DFT results

Calculations on a fluorine interstitial defect in dimolybdenum carbide [Pbcn, orthorhombic] (other low-energy F position, 6 Mo + 5 C coordination, distance to nearest ideal Mo site 1.87 Å) with DFT-r2SCAN yield a F LVM energy (lowest of 3 modes, fixed host) of 30 meV, an intermediate ħω of the three localized F modes in a rigid host lattice of 32 meV and a highest F vibrational frequency ħω in the rigid-lattice approximation of 50 meV.
Calculations on F at a vacancy trap on the Ta sublattice of Ta$_{5}$N$_{6}$ [P6$_{3}$/mcm, hexagonal] (lowest-energy Ta site, F coordinated by 2 Ta and 4 N) with DFT-r2SCAN (remark: the real crystal is probably full of vacancies, unlike this ideal one) yield a F LVM energy (lowest of 3 modes, fixed host) of 40 meV, an intermediate ħω of the three localized F modes in a rigid host lattice of 57 meV and a highest F vibrational frequency ħω in the rigid-lattice approximation of 76 meV.